Computed values

With DFT-r2SCAN, we obtain for PdBaSi (space group P2$_1$3, cubic) (r2SCAN-relaxed structure) a ⟨v$_F$⟩ of 4.73 ×10⁵ m/s.
With DFT-HSE06, we obtain for ZnZr$_2$ (space group I4/mmm, tetragonal) (r2SCAN-relaxed structure) (remark: the lattice has imaginary phonons at 295 K in one or more functionals) a ⟨v$_F$⟩ of 4.98 ×10⁵ m/s.